Calculated properties

Q: What does optB88-vdW//PBE0-D3(BJ) give for the gas-phase reaction Rh(EtCp)(chd) → Rh(chd) + EtCp (chd: 1,3-cyclohexadiene) (remark: not checked against measurements; a structure keeps a stray imaginary mode)?
A: The heat of reaction, ΔH, at 298 K is 425.1 kJ mol⁻¹.

Task: estimate the DFT (LDA) result for Ca3Zr2O7 in the Ruddlesden-Popper structure ((001) film at -2% biaxial strain, space group Cmc21, the ideal Ruddlesden-Popper cell's axes a ≤ b, single domain at 0 K and fixed strain) (remark: not checked against measurements).
Answer: mean static relative permittivity 28.4, total (electronic + ionic) out-of-plane dielectric constant 32.8, static relative permittivity along the a axis 26.2, total (electronic + ionic) dielectric constant along b 26.2 and static relative permittivity along the c axis 32.8

Task: estimate the DFT-PBEsol result for monoclinic (P21/c) HfO2 with La on 12.5% of the cation sites and F on 6.25% of the anion sites (stress-free, one quasi-random Hf28La4O60F4 cell) (remark: not checked against measurements).
Answer: pseudocubic lattice parameter, shortest axis 5.210 angstrom, intermediate pseudo-cubic cell parameter 5.213 angstrom and pseudocubic long-axis length 5.365 angstrom

Q: What does RPBE give for NH3 adsorbed at the bare (100) facet of TaC (molecular adsorption, coverage 0.78 nm⁻²)?
A: The d_min(N_ads-Ta_surf) is 2.40 angstrom.

Task: estimate the optB88-vdW//rev-vdW-DF2 result for an adlayer of CN on Si-terminated IrSi(011) (axes b < a < c) (slab cell with a surface area of 1.57 nm²) (remark: not checked against measurements; the surface itself rearranges; at best metastable in rev-vdW-DF2).
Answer: average formation energy per adsorbate at a coverage of 12.7 nm⁻², relative to gas-phase CH4, NH3 and H2 3.11 eV

Task: estimate the r2SCAN on r2SCAN+rVV10 geometries result for a C atom (in C4F5; bonded to 2 C) of reacted hexafluorobutadiene (split into C4F5 (on Hf and O) and F (on Hf)) on bare monoclinic HfO2(-111) (coverage 0.76 per nm²) (remark: other products may be lower).
Answer: net Bader charge of the carbon atom in the ground state 0.05 e, final-state Bader charge of C, including the core-hole charge -1.32 e and increase in the adsorbate's Bader electron population with the core hole (an overestimate of the charge transfer) 0.19

Task: estimate the rev-vdW-DF2 result for sulfur incorporated at one Al lattice site 2.3 Å beneath the Al-terminated (001) surface of CuAl2 (θ) (off-site relaxation of S) (remark: this method missed its lab check on pure metals; metastable, as the impurity lies over 1 eV lower away from the site).
Answer: E_f(S_Al) referenced to H2S(g) − H2(g) and solid Al 0.44 eV and E_seg (vs. equivalent site 4.7 Å deep, negative when this site is preferred) 0.03 eV

Q: What does rev-vdW-DF2 give for the H-transfer step from adsorbed (CH3)3CNH to the W(110) surface, (CH3)3CNH* → (CH3)3CN* + H* (remark: this method missed its lab check)?
A: The activation energy (Ea) relative to the adsorbed reactant state is 0.29 eV.

Q: What does DFT-PBEsol give for Mg at the Cu/TiN coincidence phase boundary with (111) planes facing each other and N-terminated TiN (one solute per 0.66 nm² of interface, lattice-matched at 4:3 surface cells with a 30° twist, mismatch strain of -2.4% and -2.4% taken up by TiN) (remark: the same calculation in r2SCAN missed its lab check; an idealized interface, with no sites tried inside the TiN; the two sides sheared, so it depends on the coverage)?
A: The ΔW_sep per solute atom (Rice-Wang), solute on the Cu fracture surface, negative for embrittlement is 0.39 eV.

Task: estimate the RPBE//rev-vdW-DF2 result for *CCHCHCC → *CHCHCC + *C on β-Mo2N(001) (Mo/N-terminated) (remark: not checked against measurements).
Answer: reaction energy E_rxn, non-interacting separate adsorbates -0.31 eV

Q: What does PBE0-D3(BJ)//ωB97X-D3(BJ) give for the gas-phase dissociative electron attachment e⁻ + BH(OMe) → B(OMe) + H⁻ (remark: not checked against measurements)?
A: The thermochemical threshold at 0 K is 1.92 eV.

Q: What does one-shot HSE06 on r2SCAN+rVV10 orbitals and geometries give for a free-standing HfO2 slab (parent phase: polar orthorhombic Pca21, orientation: (100), cation layers: 6) (polar axis c, 1×2 cell, bare, doped with 1 La for Hf and 1 interstitial H per 51 Å² cell, dopants in the second cation layer) (remark: not checked against measurements; includes a lasting rearrangement of the host; includes a move of the H to the surface)?
A: The doping reaction energy (reactants: H2O and hexagonal La2O3, by-product: monoclinic HfO2) is 0.419 eV per La.